rhombohedral SnLa2Cl2 in R-3m, #166 by r2SCAN+D3(BJ) => enthalpy of formation -1.91 eV atom⁻¹
CrIr4 in I4/m by RPA@PBEsol (remark: doubtful: it includes the strain energy of another functional's geometry) => enthalpy of formation -0.15 eV atom⁻¹
monoclinic Y2OIBr in C2/m, #12 by r2SCAN+D3(BJ) => enthalpy of formation -2.51 eV atom⁻¹
tau-MnAl in P4/mmm by r2SCAN meta-GGA => enthalpy of formation -0.32 eV atom⁻¹; vs experiment: MnAl (phase not stated): formation enthalpy -43.4 kJ/mol
tetragonal Ir5TaV4 in P4/mmm, #123 by TM (remark: doubtful: it includes the strain energy of another functional's geometry) => enthalpy of formation -0.50 eV atom⁻¹
tetragonal CuCoAs in P4/nmm, #129 by r2SCAN meta-GGA => enthalpy of formation -0.06 eV atom⁻¹
orthorhombic Ag2Nb in Immm, #71 by DFT (PBEsol) => enthalpy of formation 0.25 eV atom⁻¹
orthorhombic PtPdSi2 in Pmc21, #26 by DFT (PBEsol) => enthalpy of formation -0.68 eV atom⁻¹
rhombohedral Cd3BeTe3S in R3m, #160 by r2SCAN meta-GGA => enthalpy of formation -0.57 eV atom⁻¹
monoclinic FeMn5Pd6 in C2/m, #12 by MACE-MPA-0 (machine-learned potential) (remark: not the ground state) => enthalpy of formation -0.10 eV atom⁻¹
Sn3Ge7C6 in R3m by r2SCAN meta-GGA => enthalpy of formation 0.59 eV atom⁻¹
rhombohedral AlScO3 in R-3, #148 by SCAN (remark: doubtful: it includes the strain energy of another functional's geometry) => enthalpy of formation -3.59 eV atom⁻¹